First-principles data

We ran DFT-r2SCAN on an orthorhombic NbBi3O7(001) slab in C222_1 (O termination above O and BiNb, from the bulk band edges) and found that its electron affinity (EA) is 3.51 eV.

When the H-Sn pair (H_i–Sn_Ge) in zinc-blende Si0.5Ge0.5 (ordered alloy phase) is calculated with DFT-HSE06 (remark: Sn_Ge(0) can rearrange into a lower defect), the binding energy of the complex (Sn_Ge⁰ + H_i⁻ -> (Sn_Ge–H_i)⁻, energy released on pairing) is 0.10 eV.

We ran r²SCAN with HSE06 band edges on Sn incorporated on the Sb sublattice (Sn_Sb) in triclinic RbSbBrF3 in P-1 and found that its luminescence band width at 300 K for capture of an electron by the defect with charge 0 is 0.70 eV.

We ran PBE0 on the Si-F pair (Si_Hf–F_O) in orthorhombic hafnia (HfO2) in Pca2_1 (remark: some electrons of F_O–Si_Hf(-2) may be the host's own) and found that its binding energy of the complex (F_O⁰ + Si_Hf²⁻ -> (F_O–Si_Hf)²⁻, energy released on pairing) is 1.14 eV.

We ran r²SCAN+rVV10 with HSE06 band edges on N on Te's site in AgIn2SbTe2 in Cmc21 (in the growth that favours it most) and found that its formation energy ΔEf with the Fermi level at the center of the bandgap is 2.30 eV.

When a small hole polaron in orthorhombic GaScMgO4 in Imma is calculated with DFT-r2SCAN, the self-trapping energy is 0.59 eV, the level position above the VBM is 1.88 eV, the strain energy of the distorted lattice is 1.29 eV and the hopping activation energy Ea is 0.05 eV.

When antisite La on the Cu sublattice (La_Cu) in hexagonal CuLa3SiS7 in P6_3 (growth conditions giving the lowest defect formation energy) is calculated with r²SCAN with HSE06 band edges (remark: further charges may be stable), the energy of formation for net charge +2 with the electron chemical potential at the VBM is -0.67 eV.

When a (110) slab of lanarkite (monobasic lead sulfate) (Pb termination above O) is calculated with DFT-r2SCAN, the outward shift δz of outer Pb atoms with respect to mid-slab is -0.46 angstrom.